Simulation summary

r²SCAN+rVV10 run on OsHo4Te [P2_1/m, monoclinic] finished: mass density = 10.53 g/cm^3, formation energy ΔEcp relative to the most competing phases = 52 meV per atom, density of states at the Fermi level = 0.80 per eV per atom
r²SCAN+rVV10 run on AgCs3Se2 [R-3c, rhombohedral] finished: mass density = 4.22 g/cm^3, formation energy ΔEcp relative to the most competing phases = -9 meV per atom, cohesive energy Ec = 2.89 eV per atom
r2SCAN run on Al3LaSrO7 [Cmm2, orthorhombic] finished: mass density = 4.28 g/cm^3, formation energy ΔEcp relative to the most competing phases = 1 meV per atom, cohesive energy Ec = 6.47 eV per atom
r2SCAN run on Al2Ga2SiO8 [C2/m, monoclinic] finished: mass density = 4.53 g/cm^3, formation energy ΔEcp relative to the most competing phases = 56 meV per atom, cohesive energy Ec = 5.82 eV per atom
r2SCAN run on InAu2Ba2 [C2/c, monoclinic] finished: mass density = 8.49 g/cm^3, formation energy ΔEcp relative to the most competing phases = 28 meV per atom, cohesive energy Ec = 3.39 eV per atom, density of states at the Fermi level = 0.62 per eV per atom
r2SCAN run on ZrRb2Te3 [P2_1/c, monoclinic] finished: mass density = 4.49 g/cm^3, formation energy ΔEcp relative to the most competing phases = -20 meV per atom, cohesive energy Ec = 3.57 eV per atom
r2SCAN run on CuNi2B [C2/m, monoclinic] finished: mass density = 8.38 g/cm^3, formation energy ΔEcp relative to the most competing phases = 44 meV per atom, cohesive energy Ec = 5.00 eV per atom, density of states at the Fermi level = 0.40 per eV per atom
r²SCAN+rVV10 run on SnInTe [R-3m, rhombohedral] finished: mass density = 5.58 g/cm^3, formation energy ΔEcp relative to the most competing phases = 16 meV per atom, cohesive energy Ec = 3.15 eV per atom